We ran r2SCAN meta-GGA on Cd4O9Ta2(010) in Cc, No. 9 and found that its surface energy is 1.2 J/m2.